Simulation summary

formula, symmetry, system, method, result
2H-niobium(IV) selenide, "P6₃/mmc, #194", "Sc at the Nb position (ScNb), 25% Sc", r2SCAN+D3(BJ), density of states N(E) averaged over approximately EF ± 0.4 eV 0.747 states/eV per atom
GaIn₂Mg₅, "C2/m, #12", "neutral Mg self-interstitial (Mgᵢ), 32-atom cell", HSE06 hybrid DFT, density of states N(E) averaged over approximately EF ± 0.4 eV 0.303 states/eV per atom
Zn₅AuY₂, "P2₁/m, #11", "neutral Y on the Au site (YAu), 32-atom cell", r2SCAN+SOC, density of states N(E) averaged over approximately EF ± 0.4 eV 0.518 states/eV per atom
Ti2In2N, R-3m, "neutral O interstitial, 35-atom cell", DFT-LDA, density of states N(E) averaged over approximately EF ± 0.4 eV 0.520 states/eV per atom
PdPt₂Cr, "P4/mmm, #123", "Co at the Cr position (CoCr), 1 in 8", HSE06 hybrid DFT, density of states N(E) averaged over approximately EF ± 0.4 eV 0.657 states/eV per atom; DOS spin polarization near EF 41.41 %; M_tot per cell 21.15 Bohr magnetons; maximum spin magnetic moment on a single atom 3.528 Bohr magnetons
ZnAgTi₄, "P4/mmm, #123", -, r2SCAN+D3(BJ), density of states N(E) averaged over approximately EF ± 0.4 eV 0.702 states/eV per atom
HfSc₃Mg₂, "P4/mmm, #123", "neutral Sc self-interstitial (Scᵢ), 24-atom cell", DFT (PBEsol), density of states N(E) averaged over approximately EF ± 0.4 eV 1.118 states/eV per atom
Ti2Mo3Si3, C2/c, "Ag substituting for Ti, 1 in 8", HSE06 hybrid DFT, density of states N(E) averaged over approximately EF ± 0.4 eV 0.441 states/eV per atom